When O added to a regular Si-Si bond near the interface of SiO2 on unstrained Si0.25Ge0.75(001) (distance from interface 2 into the Si0.25Ge0.75: 0.7 Å) is calculated with TASK (remark: one site in one model; one charge is only metastable; its rebonding leaves an atom further out short of a bond; the same calculation in HSE06 missed its lab check), the (0/-1) charge transition level above the VBM of Si0.25Ge0.75 is 2.61 eV, the (0/-2) charge transition level above the VBM of Si0.25Ge0.75 is 1.75 eV and the (-1/-2) charge transition level above the VBM of Si0.25Ge0.75 is 0.89 eV.